DFT results

CaY2Ge4O12 (space group No. 67) by r²SCAN -> hole mass (along c) 1.6 m_e, hole mass (along b) 5.1 m_e, hole mass (along a) 29 m_e
Bi2MgMnO6 (space group No. 146) by r2SCAN+U -> hole mass (in the ab plane) 4.6 m_e, hole mass (along c) 3.5 m_e
KBe2InF8 (space group C2/m) by r²SCAN -> hole mass (along b) 8.7 m_e, hole mass (at 15° from [10−1]) 9.1 m_e
CaAg2GeS4 (space group No. 23) by r²SCAN -> hole mass (along c) 0.30 m_e, hole mass (along a) 0.35 m_e, hole mass (along b) 1.3 m_e